First-principles data

Task: estimate the r2SCAN+rVV10 result for the reaction O-H* + HfCl4 → O-HfCl3* + HCl at a full inhibitor layer of bis(dimethylamino)dimethylsilane (bound by SiMe2(NMe2)2 + H* → SiC4H12N* + C2H7N; 0.7 per nm²) on SiOCH, modeled as methylated amorphous SiO₂ with 2.8 Si-CH₃ and 1.4 OH per nm² (simulation cell cross-section 1.45 nm²) (remark: one patch of a glass that a learned potential made; the slab may have a lower form).
Answer: Bader charge of the reacting O atom at the transition state -1.47 e, Bader charge of the reacting H atom at the transition state 0.48 e, Bader charge of the reacting Hf atom at the transition state 2.49 e and Bader charge of the reacting Cl atom at the transition state -0.52 e

Task: estimate the r2SCAN+rVV10 result for the reaction O-[C4H12NSi]* + Mo(NtBu)2(NMe2)2 → O-Mo(NtBu)2(NMe2)* + [C4H12NSi]NMe2 (Mo(NtBu)2(NMe2)2 = bis(tert-butylimido)bis(dimethylamido)molybdenum) at a full inhibitor layer of bis(dimethylamino)dimethylsilane (bound by SiMe2(NMe2)2 + H* → SiC4H12N* + C2H7N; 1.8 per nm²), less one molecule per cell, on amorphous Al2O3 with 7.2 OH per nm² (1.11 nm² cell) (remark: an unconfirmed saddle; one patch of a glass that a learned potential made; other bonds change too; the slab has a lower form).
Answer: Bader charge of the reacting O atom at the transition state -1.37 e, Bader charge of the reacting Si atom at the transition state 3.01 e, Bader charge of the reacting Mo atom at the transition state 2.38 e and Bader charge of the reacting N atom at the transition state -1.46 e

Q: What does r2SCAN+rVV10 give for the reaction O-H* + Hf(NMe2)4 → O-Hf(NMe2)3* + HNMe2 (Hf(NMe2)4 = tetrakis(dimethylamido)hafnium) at a full inhibitor layer of trimethoxy(propyl)silane (bound by Si(nPr)(OMe)3 + H* → SiC5H13O2* + CH4O; 1.6 per nm²) on a-Ta₂O₅ with an OH site density of 4.7 sites/nm² (simulation cell cross-section 1.27 nm²) (remark: one patch of a glass that a learned potential made; other bonds change too; the slab has a lower form)?
A: The Bader charge of the reacting O atom at the transition state is -1.29 e, the Bader charge of the reacting H atom at the transition state is 0.56 e, the Bader charge of the reacting Hf atom at the transition state is 2.53 e and the Bader charge of the reacting N atom at the transition state is -1.24 e.

Task: estimate the r2SCAN+rVV10 result for the reaction O-H* + HfI4 → O-HfI3* + HI at a full inhibitor layer of butanethiol (bound by BuSH + OH* → C4H9S* + H2O; 3.3 per nm²) on a-HfO₂ with an OH site density of 6.7 sites/nm² (simulation cell cross-section 1.19 nm²) (remark: one patch of a glass that a learned potential made).
Answer: Bader charge of the reacting O atom at the transition state -1.25 e, Bader charge of the reacting H atom at the transition state 0.05 e, Bader charge of the reacting Hf atom at the transition state 2.24 e and Bader charge of the reacting I atom at the transition state -0.01 e

Task: estimate the r2SCAN+rVV10 result for the reaction Mo(cht)(CO)3 → Mo(cht)(CO)2* + CO (Mo(cht)(CO)3 = tricarbonyl(cycloheptatriene)molybdenum) on O-covered TiN(111) (1 ML O in the sites the next N layer would occupy), 1/3 of the O carrying H (simulation cell cross-section 0.93 nm²).
Answer: Bader charge of the reacting O atom at the transition state -1.31 e, Bader charge of the reacting Mo atom at the transition state 1.41 e and Bader charge of the reacting C atom at the transition state 1.05 e